Calculated properties

r2SCAN+rVV10 predicts that the (110) surface of Cu2InAlTe4 (I-4) has a surface energy of 0.50 J/m2.
r2SCAN+rVV10 predicts that the (010) facet of La3Si2O (No. 65) has a surface energy of 0.76 J/m2.